First-principles data

## GaAlAsSb [R3m], +2.25% shear strain between [0001] and [1-100]
PET-OMat-S+D3(BJ) (machine-learned potential) results
remark: without LO-TO splitting
top optical phonon: 362 cm⁻¹

## 1T-HfSe2, -1% uniaxial strain along [11-20]
PBE+D3(BJ) results
remark: without LO-TO splitting
top optical phonon: 222 cm⁻¹

## HfTa2C3 [P-3m1]
MACE-MPA-0 (machine-learned potential) results
remark: without LO-TO splitting
top optical phonon: 636 cm⁻¹

## LaScRu2O6 [R3]
MACE-MPA-0 (machine-learned potential) results
remark: without LO-TO splitting
top optical phonon: 501 cm⁻¹